Calculated properties

At the PBEsol ΔSCF on r2SCAN+rVV10 geometries level, an O atom (bonded to C; one of 4 alike) of intact adsorbed Mo(CO)6 on bare (100)-oriented copper surface (θ = 0.99 nm⁻²) (remark: not checked against measurements; at best metastable, as a reacted form is lower) shows an O 1s XPS chemical shift (work function of the adsorbate-free surface added) from O bound to C in gas-phase molybdenum hexacarbonyl of -2.37 eV. According to DFT-r2SCAN, a defect pair of a substitutional Ta impurity at the Hf site and a substitutional Si impurity at the Hf site in orthorhombic HfO$_2$ (Pca2$_1$, orthorhombic) (charge +1, C1 symmetry, local vibrational mode: the 3rd highest of 3) (remark: the structure may be metastable in r2SCAN; may lie within the host's longitudinal optical band) has a kinetic energy distribution (KED) fraction for the Si atom in the defect of 0.32, a modal KE fraction (O neighbour, 1.69 Å from defect Si) of 0.19, a modal KE fraction (O neighbour, 1.70 Å from defect Si) of 0.15 and a modal KE fraction (O neighbour, 1.67 Å from defect Si) of 0.05. At the DFT-HSE06 level, a defect pair of a substitutional La impurity at the Zr site and a substitutional Al impurity at the Zr site in ordered Hf$_{0.5}$Zr$_{0.5}$O$_2$ (Pc, monoclinic) (polar orthorhombic phase, Hf and Zr in alternate (001) planes, charge -1, spin 1/2, about C1 symmetry, nucleus: La with 8 O at 2.31 to 2.90 Å, part of the defect, 4.48 Å from the atom with the most spin) (remark: this charge is never the stable one) shows an atomic spin population (Voronoi partitioning) of 0.017 electrons, a s-orbital spin population in the atom's PAW sphere of 0.002 electrons, a p-projected spin magnetization within the atom's PAW sphere of 0.009 electrons, an integrated d spin density inside the atomic PAW sphere of 0.003 electrons and a f-orbital spin population in the atom's PAW sphere of 0.003 electrons. According to HSE06-D3//r2SCAN+rVV10, Hf(NMe2)4 adsorbed on AlN(10-10), with one OH on each top Al and one H on each top N (coverage 1.08 per nm², reacted: split into HfC6H18N3 (on O) and C2H7N (with H from the surface, unbound), 1 Hf-N bond opened) (remark: not checked against measurements; the surface is metastable, as it has a lower form; other products may be lower) has a reactive adsorption energy from the gas (negative if exothermic) of -2.52 eV. According to DFT-r2SCAN, mode I cleavage on (111) in cubic PbSe (Fm-3m, cubic) (fracture surfaces ending in Se and Pb layers respectively, originally 1.78 Å apart) has a broken-bond density of 18.1 per nm² and a P-wave modulus perpendicular to the plane of 76 GPa. At the PBEsol on HSE06 geometries level, a defect pair of a substitutional Se impurity at the As site and a substitutional O impurity at the As site in GaAs (charge +1, spin 1/2, about Cs symmetry, nucleus: Ga with 4 As at 2.44 to 2.46 Å, 4.09 Å from the atom with the most spin, mean of 2 alike) (remark: this charge is never the stable one) shows an atomic spin population (Voronoi partitioning) of 0.025 electrons. At the optB88-vdW//rev-vdW-DF2 level, Al(C$_2$H$_5$)$_3$Cl adsorbed on Al/Cu-terminated η2-CuAl(001) (axes b < c < a) (remark: the same calculation in rev-vdW-DF2 missed its lab check) shows an E$_{form}$ using solid Al and CH$_4$, HCl and H$_2$ gases as references of 0.86 eV. At the DFT-HSE06 level, an Al vacancy near the interface of Si3N4 on the polar faces of Al0.25Ga0.75N (5.8 Å into the Al0.25Ga0.75N from interface 1, the metal face, (0001), of Al0.25Ga0.75N against Si3N4, at a site bonded to 4 N) (remark: one site in one model; the defect moves or rebonds away from this site; this method missed its lab check) shows an E$_t$ − E$_v$ (+3/0), a-Si$_3$N$_4$ of 0.15 eV and a (+3/0) charge transition level below the CBM of amorphous Si$_3$N$_4$ of 4.29 eV. At the RPBE level, diffusion of the pair of substitutional Cl and a vacancy on Ir sites along the Σ3 (112)[1-10] symmetric tilt grain boundary in CsCl-type IrAl (remark: not checked against measurements; a lower path may exist) shows a migration energy along [1-10] of 4.64 eV. At the PBEsol on rescaled r2SCAN geometries level, a free-standing [100] nanowire (d = 0.46 nm) of cubic Nb (Im-3m, cubic) (longitudinal transport at 300 K, 3 atoms per period) (remark: not checked against measurements; functionals differ widely on its moments) shows a ballistic conductance at E − E$_F$ = -0.2 eV of 3.95 G₀, a ballistic conductance at E − E$_F$ = -0.1 eV of 3.99 G₀, a ballistic conductance at E − E$_F$ = +0.1 eV of 2.93 G₀ and a ballistic conductance at E − E$_F$ = +0.2 eV of 2.38 G₀. At the DFT-r2SCAN level, C on Ge's site next to interstitial O in diamond-cubic Ge (Fd-3m) (at the measured lattice, charge 0, Cs symmetry) shows a ⟨d(O–Ge)⟩ (defect O, 2 neighbors, 64-site cell, 1 k-point) of 1.770 Å, a ⟨d(C–Ge)⟩ (defect C, 4 neighbors, 64-site cell, 1 k-point) of 2.085 Å and a net spin magnetic moment of 0 Bohr magnetons. At the r2SCAN on r2SCAN+rVV10 geometries level, a surface Rh atom (bonded to 9 Rh, and to Cl of the adsorbate; level with the adsorbate-free surface's top heavy atom; one of 6 alike) beside the adsorbed product of the step TiCl3* → TiCl2* + Cl* (earlier: TiCl4 dissociates at its bond to Cl) on bare (111)-oriented rhodium surface (θ = 1.01 nm⁻²) (remark: the product may have lower forms) shows a Bader charge on Rh in the ground state of 0.08 e, a Bader atomic charge q(Rh) in the core-hole final state, hole charge counted of -0.04 e and a highest minus lowest initial-state Rh 3d5/2 core-level shift (CLS) among like atoms of 0.07 eV. At the DFT-r2SCAN level, an interstitial Pt atom in bromellite (BeO) (remark: the spin is unsure; a lower state may be missing) shows a no. of unpaired e⁻ (charge +4) of 0.0, a no. of unpaired e⁻ (charge +3) of 1, a no. of unpaired e⁻ (charge +2) of 0.0, a no. of unpaired e⁻ (charge +1) of 1, a no. of unpaired e⁻ (charge 0) of 0.0 and a no. of unpaired e⁻ (charge -2) of 0.0. According to ωB97X-D3(BJ), a ligand-exchange intermediate for InF3(g) + SnCl4(g) → InClF2(g) + SnCl3F(g) (singlet, with both the reactant and the product bonds) has a S − ΣS(free reactants) at 298 K, 1 bar of -152.4 J/(mol K) and a net Hirshfeld charge on the first reactant moiety of -0.09 e. According to r2SCAN+rVV10, a Mg atom (bonded to 2 C, and to 2 O of the surface) of intact adsorbed MgCp2 on clean anatase-TiO$_2$(101) slab (θ = 0.86 nm⁻²) (remark: partly dissociated, with a bond stretched by over 18%) has a shortest Mg–C bond of 2.26 Å, a d$_{max}$(Mg–C) of 2.40 Å, a d$_{min}$(Mg_ads–O_surf) of 1.98 Å, a longest Mg–O bond length to the surface of 2.00 Å and a height relative to the topmost heavy atom of the surface before adsorption of 1.1 Å. At the DFT-r2SCAN level, W substituting for Al at the coincidence interface of RuAl(110) with Ta-terminated WC-type TaN(0001) (ground-state solute site, one solute per 1.51 nm² of interface, lattice-matched at 6:10 surface cells with a 24.7° twist, TaN strained by 1.6% and -0.5%) (remark: an idealized interface, with no sites tried inside the TaN) shows a shortest W–Ru interatomic distance involving the solute of 2.57 Å, a shortest W–Al interatomic distance involving the solute of 2.91 Å, a Q$_{Bader}$(W solute) of 0.85 e and a Voronoi volume V$_V$ of solute W of 13.7 Å^3. At the HSE06 on r2SCAN geometries level, an O atom (bonded to 4 Zn; 2.78 Å from the defect) at an O vacancy holding one H (charge -1; as H on metal; the missing O was bonded to 1 Ga and 3 Zn; nearest metals Ga at 1.6 Å, Zn at 1.7 Å, Zn at 2.1 Å, Zn at 2.2 Å and Zn at 3.0 Å) in Ga-Zn-O in the amorphous phase (Ga:Zn at. ratio 1:5) (remark: such values missed their lab check; a learned potential made the glass; it may ionize in a larger cell; metals trap two of the electrons, and in HSE06 such forms are almost never as stable as charge +1) shows a ¹⁷O quadrupolar coupling constant C_Q of -1.86 MHz. According to PBEsol on HSE06 geometries, a defect pair of a substitutional F impurity at the O site and a substitutional Al impurity at the Ti site in tetragonal SrTiO$_3$ (charge +1, spin 1/2, on the O site with 4 Sr and 2 Ti at a mean 2.49 Å, about C1 symmetry, nucleus: Al with 5 O at 1.87 to 1.88 Å and 1 F at 2.00 Å, part of the defect, 1.87 Å from the atom with the most spin) (remark: some of the distortion may be the host's own) has a ²⁷Al C$_Q$ of 7.05 MHz and an atomic spin population (Voronoi partitioning) of -0.007 electrons. According to LAK on r2SCAN geometries, an O atom (bonded to 1 In, 1 Ga and 1 Zn; 3.33 Å from the defect) at an O vacancy holding one H (charge +1; as H on metal; the missing O was bonded to 1 In and 2 Ga; nearest metals Ga at 2.1 Å, In at 2.5 Å, Ga at 2.6 Å, Ga at 3.2 Å and Ga at 3.4 Å) in a-InGaZnO (In:Ga:Zn = 1:4:1) (remark: such values missed their lab check; a learned potential made the glass) has a ¹⁷O quadrupolar coupling constant C_Q of -3.82 MHz. According to DFT-r2SCAN, Na migration by the vacancy mechanism in VN (P-6m2) (on V's site, paired with a vacancy of V) (remark: a structure wasn't relaxed in its final electronic state) has a QTAIM (Bader) net atomic charge of Na at the saddle point of 0.80 e, a local magnetic moment on Na in the transition state of 0.03 Bohr magnetons, a relaxation volume ΔV$_{rel}$ at the transition state of 5.0 Å^3, a shortest Na-N interatomic distance at the saddle point of 2.13 Å and a shortest Na-V interatomic distance at the saddle point of 2.61 Å. According to r2SCAN+rVV10, the etch step (*N)2(*NH)SiF + HF(g) + NH3(g) → (*N)(*NH)SiF2 + *NH + NH3(g) (HF breaking the Si-N back bond (to *N), with NH3 as the proton's relay) on β-Si3N4(0001) with 6.0 F and 6.0 NH per nm² (1.50 nm² cell) (remark: this method missed its lab check on barriers; a better way to the gas may need less) has an overall energy barrier (largest increase from any state to a subsequent one, including desorption) of 1.28 eV. According to DFT-r2SCAN, Ce-doped m-HfO$_2$ (P21/c), 6.25 cat% Ce (in-plane lattice fixed to the polar phase's (001) plane at +1% biaxial strain, most stable orientation of this phase, one Hf$_{30}$Ce$_2$O$_{64}$ special quasirandom structure) (remark: not checked against measurements) has a film energy relative to the polar orthorhombic phase (Pca2_1) film of -39.9 meV per formula unit. According to harmonic transition-state theory on r2SCAN+rVV10//rev-vdW-DF2, the splitting of surface-bound SiH$_2$I$_2$ into adsorbed SiH$_2$I and one iodine adatom on the silicon-terminated (112) face of tetragonal MoSi$_2$ precovered with 8.1 chlorine atoms per square nanometer (simulation cell of 1.24 nm² in the surface plane) (remark: the same calculation in rev-vdW-DF2 missed its lab check on clean surfaces' barriers; the layer has a lower arrangement that the search missed; the surface itself rearranges; the layer rearranges into a higher form than its reference, and a lower one may exist; may include a further rebuilding of the surface; the barrier may be too low, as DFT didn't follow the whole path) has a log10 of the reactive sticking probability at 300 °C, assuming no blocking by the layer of -21.6. According to r2SCAN ΔSCF on r2SCAN+rVV10 geometries, a Cl atom (in Cl3Ti; bonded to Ti) of the adsorbed product of the step TiCl4 → TiCl3* + Cl* on bare (111)-oriented iridium surface (θ = 0.98 nm⁻²) (remark: not checked against measurements; the product may have lower forms) has a ΔBE(Cl 2p3/2) vs. Cl bonded to Ti in TiCl$_4$(g) (adsorbate-free surface work function Φ added) of -2.35 eV, a Cl 2p3/2 BE shift, initial-state part (adsorbate-free surface WF added, reference: Cl bonded to Ti in gas-phase TiCl$_4$) of -0.33 eV and a Cl 2p3/2 BE shift due to final-state effects, referenced to Cl bound to Ti in TiCl$_4$ vapor (WF of the adsorbate-free surface added to the BE) of -2.02 eV. At the DFT-r2SCAN level, Ga on Al's site next to interstitial H in theta-Al2O3 (C2/m) (charge +1, C1 symmetry, atom: the defect's H, with 2 O as neighbours) shows a highest single-atom vibrational wavenumber with all other atoms frozen of 1677 cm-1, a second-highest vibrational wavenumber from the single-atom partial Hessian (all other atoms frozen) of 1407 cm-1 and a lowest vibrational wavenumber from the single-atom partial Hessian (all other atoms frozen) of 1397 cm-1. At the r2SCAN+rVV10 with PBEsol's Born charges and ε∞ level, perovskite BaTiO3 with 1 Sc for Ti and 1 Nb for Ti in 8 formula units (lowest arrangement found, stress-free, space group Cm, pseudocubic axes a ≤ b ≤ c, single domain at 0 K and fixed strain) (remark: this method missed its lab check; seems to include a switch that may be irreversible; the cell is polar, so this may be a frozen ferroelectric's response) shows a dielectric constant along b between fields of ±1 MV/cm of 141, an induced polarization along b at 1 MV/cm (stiffer sense) of 4.84 μC cm⁻², an energy storage density at 1 MV/cm along b, in the stiffer direction of 2.23 J/cm³, a b-axis polarisation at 1 MV/cm relative to zero field (softer sense) of 19.93 μC cm⁻² and a stored energy density U under an electric field of 1 MV/cm in the more polarizable sense along b of 6.67 J/cm³. At the DFT-r2SCAN level, diffusion of the interstitial N along the Σ11 (113)[1-10] symmetric tilt grain boundary in fluorite NiSi2 (remark: not checked against measurements; some host atoms leave their sites in the lowest form) shows a segregation energy relative to the same defect in bulk NiSi$_2$ (negative = favourable) of -1.83 eV. According to DFT-r2SCAN, a defect pair of a P-on-In antisite and a substitutional Be impurity at the In site in InP (charge +1, Cs symmetry, local vibrational mode: the 9th highest of 14 found about its light atoms, mostly of atoms other than the defect's Be and P, in a phonon gap) (remark: further local modes may be missing; the cell may be too small) has a kinetic energy fraction of the mode localized on the smaller contributor of the 2 P neighbors at 2.22 Å from the defect Be of 0.06, a kinetic energy distribution (KED) fraction for the Be atom in the defect of 0.05 and a kinetic energy distribution (KED) fraction for the P atom in the defect of 0.02. According to DFT-HSE06, C on O's site next to interstitial Cu in alpha-quartz SiO2 (P3221) (charge +2, spin 1/2, about C1 symmetry, nucleus: Cu with 2 O at 1.86 to 1.89 Å and 1 C at 2.11 Å, part of the defect, 2.11 Å from the atom with the most spin) (remark: transition-metal guests' couplings missed their lab check; may be spin-contaminated; much of the isotropic part may be the PAW potential's error; the orbital term is left out, and may be large) has a principal value of A(⁶³Cu) closest to zero of 17.4 MHz, a ⁶³Cu principal hyperfine coupling constant (intermediate in magnitude) of 417 MHz, a largest-magnitude principal value of the ⁶³Cu hyperfine tensor of 741 MHz and a ⁶³Cu Fermi contact term due to core polarisation of 154 MHz. According to ωB97M-V/SMD//B3LYP-D4, the H$_3$PO$_4$-assisted aqueous reaction Si(OH)$_3$-OSi(NH$_2$)$_3$ + H2O (Si–O cleavage, Si oxynitride cluster model) (3 additional explicit H₂O, etchant at 1 mol L⁻¹, associative reaction path) (remark: this method missed its lab check; the change with temperature is unreliable) has a Gibbs free energy barrier at 80 °C (largest rise from the reactants or any preceding minimum) of 81.9 kJ mol⁻¹, a log10 of the Eyring rate constant per bond (s⁻¹) at 80 °C and 1 M etchant of 0.8, a Gibbs free energy barrier at 160 °C (largest rise from the reactants or any preceding minimum) of 92.2 kJ mol⁻¹ and a log10 of the Eyring rate constant per bond (s⁻¹) at 160 °C and 1 M etchant of 1.8. At the DFT-r2SCAN level, cubic SrTiO$_3$ (Pm-3m) with Zr at 3.7% of the Ti positions and a dopant density of 6.2 × 10²⁰ /cm³ (neutral dopants arranged periodically, fixed undoped r2SCAN cell, without spin-orbit interaction) (remark: not checked against measurements; forms that distort the whole host were lower) shows a conduction band velocity renormalization v/v$_{undoped}$ at the nominal Fermi level for one electron per dopant (corrected for Brillouin-zone folding) of 1.01, an unfolded conduction-band spectral weight at the Fermi level expected for one electron per dopant of 83 %, a Zr-projected weight of the conduction band at the E$_F$ expected for one electron per dopant of 0.3 % and a replaced-atom character of the undoped conduction band at the energy corresponding to a filling of one electron per dopant of 3.6 %. According to r2SCAN+rVV10, a 2-atom Ni cluster on 4H-SiC(0001), with one H on each top Si atom (lowest form found, including any reaction with the surface) (remark: this method missed its lab check; it reacts with the surface, and a lower structure may well be missing) has an E$_b$ = [n E$_{adatom}$/slab − E$_{cluster}$/slab − (n − 1) E$_{slab}$]/n of 0.31 eV, an energy per atom relative to the bulk metal of 1.67 eV and an average energy per atom needed to remove all atoms of the cluster from the surface to vacuum as free atoms of 3.18 eV.